1. Fe<sub>3</sub>Mn<sub>2</sub> (001) surface in No. 12, 4.4 Å film: DFT-PBEsol E<sub>vac</sub> − E<sub>F</sub> 3.98 eV
2. FeLiAs in No. 129: DFT-PBEsol (remark: doubtful) length of lattice vector a 3.745 Å, unit-cell parameter c 6.093 Å, density 5.352 g/cm³, mean nearest-neighbor separation 2.440 Å, minimum atomic pair distance r<sub>min</sub> 2.318 Å; vs expt.: a = 3.791, c = 6.364 Å (X-ray powder diffraction)
3. PbSiC<sub>2</sub> in No. 160, neutral Si-on-Pb antisite (SiPb), under -1% of biaxial strain in the (0001) plane (on the ordered crystal's own axes), 28-atom cell, from the pure elements: DFT-PBEsol (remark: doubtful: it includes the strain energy of another functional's geometry) defect formation enthalpy ΔH<sub>f</sub> -4.11 eV
4. 2H-AuAlO2 in P63/mmc, neutral H interstitial, 32-atom cell, from the pure elements: DFT-PBEsol defect formation enthalpy ΔH<sub>f</sub> 1.06 eV